Calculated properties

| Crystal | Method | Equilibrium interface separation d$_{eq}$ [Å] |
|---|---|---|
| Ir(111) on a Pb-ended PbTiO$_3$(100) substrate | r2SCAN+rVV10 | 2.32 |
| Ag(001) on a MgGa$_2$O$_4$(001) substrate | r2SCAN+rVV10 | 2.48 |
| Fe(110) on KCl(110) (rock salt structure) | r2SCAN+rVV10 | 2.53 |
| Mo(110) on a ThO$_2$(111) substrate | r2SCAN+rVV10 | 1.71 |
| CuZn(110) on a SrHfO$_3$(001) substrate | r2SCAN+rVV10 | 2.19 |
| Ag(111) on a HfSiO$_4$(101) substrate | r2SCAN+rVV10 | 2.45 |
| Ce(111) on a Sr-ended SrZrO$_3$(010) substrate | r2SCAN+rVV10 | 2.80 |
| Pt(001) on a rutile-type GeO$_2$(110) substrate | r2SCAN+rVV10 | 1.72 |
| Tl(0001) on YAlO3(001) (orthorhombic perovskite structure) | r2SCAN+rVV10 | 2.46 |
| Pt(001) on a Li$_2$O(111) substrate | r2SCAN+rVV10 | 1.95 |
| Ta(110) on an YF$_3$(111) substrate | r2SCAN+rVV10 | 2.11 |
| Zn(0001) on a tetragonal zirconia-type HfO$_2$(001) substrate | r2SCAN+rVV10 | 2.56 |
| Pt$_3$Sn(111) on a rutile-type TiO$_2$(110) substrate | r2SCAN+rVV10 | 2.06 |
| Pt(001) on TiO2(100) (rutile structure) | r2SCAN+rVV10 | 1.53 |
| Ir(111) on a Ta$_2$O$_5$(110) substrate | r2SCAN+rVV10 | 2.13 |
| Au(111) on CaF2(110) (fluorite structure) | r2SCAN+rVV10 | 2.86 |
| Ga(010) on a LaScO$_3$(001) substrate | r2SCAN+rVV10 | 1.77 |
| Cu(111) on a Li$_2$O(110) substrate | r2SCAN+rVV10 | 2.17 |
| NiAl(110) on a polar orthorhombic hafnia-type HfO$_2$(110) substrate | r2SCAN+rVV10 | 1.97 |
| Ir(111) on CaMoO4(001) (scheelite structure) | r2SCAN+rVV10 | 2.12 |
| Cu(111) on a Sn-ended CaSnO$_3$(010) substrate | r2SCAN+rVV10 | 1.71 |
| Au(001) on a TeO$_2$(101) substrate | r2SCAN+rVV10 | 2.36 |
| Cr(110) on a baddeleyite-type ZrO$_2$(111) substrate | r2SCAN+rVV10 | 1.52 |
| Au(001) on a corundum-type Al$_2$O$_3$(11$\bar{2}$0) substrate | r2SCAN+rVV10 | 2.10 |